PaSmN2 (space group R-3m) by PBEsol, Reuss's bound at 300 K → B_R (300 K, PBEsol) 184 GPa
Be2Y (space group Fd-3m) by PBEsol, quasi-harmonic to first order → α_L (directional mean, 300 K, PBEsol) 17.4 ×10⁻⁶ K⁻¹, average linear thermal expansion coefficient from 300 to 1000 K calculated with PBEsol 19.6 ×10⁻⁶ K⁻¹, Grüneisen γ (PBEsol, 300 K) 1.59, PBEsol thermal pressure coefficient at room temperature 3.85 MPa/K